{"formula": "CH2CH2I/Ir(111)", "xc": "rev-vdW-DF2", "minimum bond length from adsorbed-species carbon to surface iridium [Å]": 2.13, "minimum bond length from adsorbed-species iodine to surface iridium [Å]": 2.65, "maximum C–H bond distance in the adsorbate [Å]": 1.11, "carbon–carbon bond length in the adsorbate [Å]": 1.50, "r(C–I) within the adsorbate [Å]": 2.21}
{"formula": "MgO (magnesium monoxide)", "case": "vacant oxygen site next to a fluorine atom occupying an oxygen lattice site (Va_O–F_O), charge +1, atom: F with 6 Mg at 2.16 to 2.25 Å, part of the defect", "xc": "r2SCAN", "remark": "leaves out electrons in basins with no nucleus", "net Bader charge on F in the ground state [e]": -0.95}
{"formula": "tellurium-doped tetragonal-phase HfO2 (P42/nmc), doping level 12.5% of cation sites", "case": "stress-free, one quasi-random Hf28Te4O64 cell", "xc": "r2SCAN", "remark": "not checked against measurements; the tetragonal cell is distorted, and is tetragonal only on average", "calculated bandgap (counting any defect levels) [eV]": 4.0}
{"formula": "gaseous ReO3(NH2)", "case": "name: amidotrioxorhenium", "xc": "ωB97M-V without VV10//ωB97X-D3(BJ)", "remark": "not checked against measurements", "mean static electronic polarizability ⟨α⟩ [Å^3]": 8.20}